First-principles data

* Co6CrO8 (P-1, triclinic): r²SCAN largest single-site spin moment (m_max) 2.680 μ_B
* CdCr4MgSe8 (F-43m, cubic), ferromagnetic configuration: GGA-PBE largest single-site spin moment (m_max) 3.175 μ_B
* MnWO5 (P4/n): PBE+U largest single-site spin moment (m_max) 3.160 μ_B
* F6NaPtV (P42nm, tetragonal): PBE+U largest single-site spin moment (m_max) 1.840 μ_B
* lanthanum titanium trioxide (P-3m1, trigonal), P = 10 GPa: PBEsol+U largest single-site spin moment (m_max) 0.700 μ_B [experimental value: LaTiO3 (orthorhombic, Pnma) at ambient pressure: ordered moment 0.46 μB (for Ti)]
* EuPd6Si6 (Ibam, orthorhombic): PBE+U largest single-site spin moment (m_max) 6.710 μ_B
* gadolinium(III) oxide (P-4m2, tetragonal): HSEsol largest single-site spin moment (m_max) 6.849 μ_B
* CdMnSe2 (C2/m, monoclinic): optB88-vdW largest single-site spin moment (m_max) 4.121 μ_B